Computed values

[PBEsol] Q³ α-cristobalite SiO2(101) surface (4.9 SiOH nm⁻²), band of the bend of OH bonded to Si (mixed with the Si-O stretch of OH bonded to Si; motion of the slab's own bonds; the lower in wavenumber of 2 such; one mode per cell) at the reacting site before the step O-SiMe3* + Si2Cl6 → O-Si(SiCl3)Cl2* + SiMe3Cl (earlier: SiMe3(NMe2) binds at O-H and loses NMe2 as HNMe2; SiCl3 = trichlorosilyl), slab model with a cell area of 1.6 nm² (remark: not checked against measurements): infrared band strength per cell for out-of-plane polarisation = 4.7 km/mol